Simulation summary

Within HSE06 on r²SCAN geometries, an In atom (bonded to 6 O; 3.04 Å from the defect) at interstitial H (charge -1; as a hydroxyl; nearest metals Zn at 2.4 Å, In at 2.5 Å, Zn at 2.7 Å, In at 2.9 Å and In at 3.0 Å) in amorphous In-Ga-Zn-O (In:Ga:Zn = 2:1:2) (remark: such values missed their lab check, which had only other elements; a learned potential made the glass; it may ionize in a larger cell; metals trap two of the electrons, and in HSE06 such forms are almost never as stable as charge +1) is found to have a QCC C_Q for In-115 of -197 MHz. An In atom (with a share of the trapped electrons; neighbours O at 2.07, 2.07, 2.23 and 2.47 Å; nearest metal In at 2.84 Å; 1.63 Å from the defect) at an O vacancy with one H 2.1 Å away (charge -1; as H on metal; the missing O was bonded to 3 In; the metals nearest to the vacant site are In at 1.6 Å, In at 1.8 Å, In at 2.1 Å, In at 3.6 Å and In at 3.8 Å) in non-crystalline In2O3 was studied in LAK on r²SCAN geometries (remark: such values missed their lab check, which had only other elements; a learned potential made the glass; it may ionize in a larger cell; metals trap two of the electrons, and in HSE06 such forms are almost never as stable as charge +1), where its QCC C_Q for In-115 equals 257 MHz and its asymmetry parameter of the nuclear quadrupole interaction equals 0.47. An In atom (neighbours O at 2.08, 2.08, 2.13, 2.19 and 2.23 Å; nearest metal Ga at 3.00 Å; 2.73 Å from the defect) at interstitial H (charge +1; as a hydroxyl; nearest metals Ga at 2.3 Å, Ga at 2.5 Å, In at 2.7 Å, In at 2.8 Å and Ga at 3.3 Å) in non-crystalline In-Ga oxide of metal composition In:Ga = 1:1 was studied in r2SCAN (remark: such values missed their lab check, which had only other elements; a learned potential made the glass; includes a lasting rearrangement of the glass), where its QCC C_Q for In-115 equals -218 MHz and its asymmetry parameter of the nuclear quadrupole interaction equals 0.75. An In atom (bonded to 6 O; 3.94 Å from the defect) at an O vacancy holding one H (charge -1; as H on metal; the missing O was bonded to 4 In; nearest metals In at 2.0 Å, In at 2.2 Å, In at 2.3 Å, In at 2.4 Å and Zn at 3.3 Å) in non-crystalline In-Zn oxide of metal composition In:Zn = 5:1 was studied in LAK on r²SCAN geometries (remark: such values missed their lab check, which had only other elements; a learned potential made the glass; it may ionize in a larger cell; metals trap two of the electrons, and in HSE06 such forms are almost never as stable as charge +1), where its QCC C_Q for In-115 equals 193 MHz. Within HSE06 on r²SCAN geometries, an In atom (bonded to 5 O; to 6 O without the defect; 3.96 Å from the defect) at interstitial H (charge -1; as a hydroxyl; nearest metals Ga at 2.6 Å, Ga at 2.7 Å, In at 2.7 Å, In at 2.8 Å and In at 3.2 Å) in amorphous In-Ga-Zn-O (In:Ga:Zn = 3:1:1) (remark: such values missed their lab check, which had only other elements; a learned potential made the glass; metals trap two of the electrons, and in HSE06 such forms are almost never as stable as charge +1) is found to have a QCC C_Q for In-115 of -357 MHz. Within HSE06 on r²SCAN geometries, an In atom (bonded to 5 O; to 6 O without the defect; 2.40 Å from the defect) at an O vacancy (charge 0; the missing O was bonded to 2 In and 1 Ga; nearest metals Ga at 1.7 Å, In at 1.9 Å, In at 2.4 Å, In at 3.0 Å and Ga at 3.1 Å) in non-crystalline In-Ga oxide of metal composition In:Ga = 2:1 (remark: such values missed their lab check, which had only other elements; a learned potential made the glass) is found to have a QCC C_Q for In-115 of -197 MHz. An In atom (bonded to 5 O; 2.97 Å from the defect) at interstitial H (charge -1; as a hydroxyl; nearest metals Zn at 2.4 Å, Zn at 2.7 Å, Zn at 2.7 Å, In at 2.8 Å and In at 2.9 Å) in non-crystalline In-Zn oxide of metal composition In:Zn = 2:1 was studied in LAK on r²SCAN geometries (remark: such values missed their lab check, which had only other elements; a learned potential made the glass; it may ionize in a larger cell; metals trap two of the electrons, and in HSE06 such forms are almost never as stable as charge +1; includes a lasting rearrangement of the glass), where its QCC C_Q for In-115 equals -62 MHz. Within LAK on r²SCAN geometries, an In atom (bonded to 5 O and 1 H; to 6 O without the defect; 1.92 Å from the defect) at an O vacancy holding two H (charge 0; as two H on metals; the missing O was bonded to 1 In and 2 Ga; nearest metals Ga at 2.0 Å, Ga at 2.2 Å, In at 2.3 Å, Ga at 2.8 Å and Ga at 3.5 Å) in non-crystalline In-Ga oxide of metal composition In:Ga = 1:2 (remark: such values missed their lab check, which had only other elements; a learned potential made the glass; the sign means little, as η is near 1) is found to have a QCC C_Q for In-115 of -179 MHz. An In atom (bonded to 6 O; 3.14 Å from the defect) at interstitial H (charge -1; as a hydroxyl; nearest metals Zn at 2.6 Å, In at 2.7 Å, In at 3.0 Å, In at 3.1 Å and In at 3.1 Å) in amorphous In-Ga-Zn-O (In:Ga:Zn = 2:1:1) was studied in r2SCAN (remark: such values missed their lab check, which had only other elements; a learned potential made the glass; metals trap two of the electrons, and in HSE06 such forms are almost never as stable as charge +1; includes a lasting rearrangement of the glass; the sign means little, as η is near 1), where its QCC C_Q for In-115 equals 136 MHz and its asymmetry parameter of the nuclear quadrupole interaction equals 0.94. An In atom (bonded to 6 O; to 5 O without the defect; 3.94 Å from the defect) at an O vacancy (charge +2; the missing O was bonded to 4 Zn; nearest metals Zn at 1.9 Å, Zn at 2.2 Å, Zn at 2.4 Å, Zn at 2.7 Å and Zn at 2.9 Å) in amorphous In-Ga-Zn-O (In:Ga:Zn = 1:1:2) was studied in HSE06 on r²SCAN geometries (remark: such values missed their lab check, which had only other elements; a learned potential made the glass), where its QCC C_Q for In-115 equals 258 MHz. Within HSE06 on r²SCAN geometries, an In atom (bonded to 6 O; 3.42 Å from the defect) at an O vacancy holding two H (charge 0; as two H on metals; the missing O was bonded to 3 In and 1 Ga; nearest metals Ga at 2.1 Å, In at 2.2 Å, In at 2.2 Å, In at 2.3 Å and In at 3.6 Å) in non-crystalline In-Ga oxide of metal composition In:Ga = 3:1 (remark: such values missed their lab check, which had only other elements; a learned potential made the glass) is found to have a QCC C_Q for In-115 of 270 MHz. An In atom (bonded to 6 O; 2.64 Å from the defect) at interstitial H (charge +1; as a hydroxyl; nearest metals Zn at 2.3 Å, In at 2.4 Å, Ga at 2.6 Å, In at 2.6 Å and Ga at 2.8 Å) in amorphous In-Ga-Zn-O (In:Ga:Zn = 1:2:1) was studied in r2SCAN (remark: such values missed their lab check, which had only other elements; a learned potential made the glass), where its QCC C_Q for In-115 equals 155 MHz and its asymmetry parameter of the nuclear quadrupole interaction equals 0.35. An In atom (bonded to 5 O at 2.06 to 2.45 Å) in amorphous In-Ga-Zn-O (In:Ga:Zn = 10:1:1) (pristine, quenched model 6) was studied in HSE06 on r²SCAN geometries (remark: such values missed their lab check, which had only other elements; a learned potential made the glass), where its QCC C_Q for In-115 equals 159 MHz. An In atom (bonded to 5 O and 1 H; to 6 O without the defect; 2.02 Å from the defect) at an O vacancy holding one H (charge -1; as H on metal; the missing O was bonded to 1 In, 1 Ga and 1 Zn; nearest metals Ga at 1.7 Å, In at 2.0 Å, Zn at 2.2 Å, Ga at 3.2 Å and Ga at 3.7 Å) in amorphous In-Ga-Zn-O (In:Ga:Zn = 1:4:1) was studied in HSE06 on r²SCAN geometries (remark: such values missed their lab check, which had only other elements; a learned potential made the glass; metals trap two of the electrons, and in HSE06 such forms are almost never as stable as charge +1), where its QCC C_Q for In-115 equals -196 MHz. An In atom (bonded to 5 O; 3.55 Å from the defect) at an O vacancy (charge +2; the missing O was bonded to 1 In and 2 Ga; nearest metals Ga at 1.7 Å, In at 2.3 Å, Ga at 2.9 Å, Ga at 3.0 Å and In at 3.5 Å) in amorphous In-Ga-Zn-O (In:Ga:Zn = 3:2:1) was studied in HSE06 on r²SCAN geometries (remark: such values missed their lab check, which had only other elements; a learned potential made the glass), where its QCC C_Q for In-115 equals -317 MHz. An In atom (bonded to 5 O; to 6 O without the defect; 2.50 Å from the defect) at an O vacancy holding one H (charge +1; as H on metal; the missing O was bonded to 2 In and 2 Ga; nearest metals In at 2.1 Å, Ga at 2.2 Å, Ga at 2.4 Å, In at 2.5 Å and Zn at 2.9 Å) in amorphous In-Ga-Zn-O (In:Ga:Zn = 2:3:1) was studied in HSE06 on r²SCAN geometries (remark: such values missed their lab check, which had only other elements; a learned potential made the glass), where its QCC C_Q for In-115 equals -271 MHz. Within r2SCAN, an In atom (bonded to 4 O; to 5 O without the defect; 2.74 Å from the defect) at interstitial H (charge -1; as a hydroxyl; nearest metals Zn at 2.2 Å, Zn at 2.4 Å, In at 2.5 Å, Zn at 2.7 Å and In at 2.7 Å) in amorphous In-Ga-Zn-O (In:Ga:Zn = 5:1:6) (remark: such values missed their lab check, which had only other elements; a learned potential made the glass; it may ionize in a larger cell; metals trap two of the electrons, and in HSE06 such forms are almost never as stable as charge +1) is found to have a QCC C_Q for In-115 of 184 MHz and an asymmetry parameter of the nuclear quadrupole interaction of 0.83. An In atom (bonded to 5 O; 3.77 Å from the defect) at interstitial H (charge -1; as a hydroxyl; nearest metals Zn at 2.6 Å, Zn at 2.7 Å, In at 3.0 Å, Ga at 3.5 Å and In at 3.8 Å) in InGaZnO4 (amorphous, low density, 4.75 g/cm³) was studied in HSE06 on r²SCAN geometries (remark: such values missed their lab check, which had only other elements; a learned potential made the glass; the structure isn't a minimum in HSE06; metals trap two of the electrons, and in HSE06 such forms are almost never as stable as charge +1; includes a lasting rearrangement of the glass), where its QCC C_Q for In-115 equals 271 MHz. Within HSE06 on r²SCAN geometries, an In atom (bonded to 6 O; to 5 O without the defect; 3.30 Å from the defect) at an O vacancy holding one H (charge -1; as H on metal; the missing O was bonded to 1 Ga and 3 Zn; nearest metals Ga at 1.8 Å, Zn at 2.0 Å, Zn at 2.0 Å, Zn at 2.6 Å and In at 3.3 Å) in amorphous In-Ga-Zn-O (In:Ga:Zn = 1:3:6) (remark: such values missed their lab check, which had only other elements; a learned potential made the glass; it may ionize in a larger cell; metals trap two of the electrons, and in HSE06 such forms are almost never as stable as charge +1) is found to have a QCC C_Q for In-115 of -87 MHz. Within HSE06 on r²SCAN geometries, an In atom (bonded to 6 O; 3.34 Å from the defect) at an O vacancy holding two H (charge +2; as one H on metal and a hydroxyl; the missing O was bonded to 3 In and 1 Zn; nearest metals In at 2.1 Å, In at 2.1 Å, Zn at 2.5 Å, In at 2.6 Å and Zn at 3.2 Å) in amorphous In-Ga-Zn oxide (In:Ga:Zn = 2:1:3) (remark: such values missed their lab check, which had only other elements; a learned potential made the glass) is found to have a QCC C_Q for In-115 of -107 MHz. Within HSE06 on r²SCAN geometries, an In atom (bonded to 6 O; 3.87 Å from the defect) at an O vacancy holding one H (charge -1; as H on metal; the missing O was bonded to 4 In; nearest metals In at 1.9 Å, In at 1.9 Å, In at 2.2 Å, In at 2.7 Å and In at 3.9 Å) in amorphous In-Ga-Zn oxide (In:Ga:Zn = 4:1:1) (remark: such values missed their lab check, which had only other elements; a learned potential made the glass; it may ionize in a larger cell; metals trap two of the electrons, and in HSE06 such forms are almost never as stable as charge +1) is found to have a QCC C_Q for In-115 of -202 MHz. Within LAK on r²SCAN geometries, an In atom (bonded to 5 O and 1 H; to 6 O without the defect; 2.31 Å from the defect) at an O vacancy holding two H (charge +2; as one H on metal and a hydroxyl; the missing O was bonded to 3 In and 1 Zn; nearest metals Zn at 1.8 Å, In at 2.2 Å, In at 2.3 Å, In at 2.8 Å and In at 3.0 Å) in non-crystalline In-Zn oxide of metal composition In:Zn = 1:1 (remark: such values missed their lab check, which had only other elements; a learned potential made the glass) is found to have a QCC C_Q for In-115 of 68 MHz. An In atom (bonded to 6 O; 2.87 Å from the defect) at interstitial H (charge +1; as a hydroxyl; nearest metals Zn at 2.3 Å, In at 2.7 Å, Zn at 2.8 Å, In at 2.9 Å and Zn at 3.0 Å) in non-crystalline In-Zn oxide of metal composition In:Zn = 1:2 was studied in LAK on r²SCAN geometries (remark: such values missed their lab check, which had only other elements; a learned potential made the glass; includes a lasting rearrangement of the glass), where its QCC C_Q for In-115 equals 163 MHz. An In atom (bonded to 6 O; 3.84 Å from the defect) at an O vacancy (charge 0; the missing O was bonded to 3 In and 1 Zn; nearest metals Zn at 1.7 Å, In at 2.0 Å, In at 2.2 Å, In at 2.8 Å and Zn at 3.0 Å) in amorphous In-Ga-Zn oxide (In:Ga:Zn = 5:1:3) was studied in LAK on r²SCAN geometries (remark: such values missed their lab check, which had only other elements; a learned potential made the glass; it may ionize in a larger cell), where its QCC C_Q for In-115 equals -197 MHz.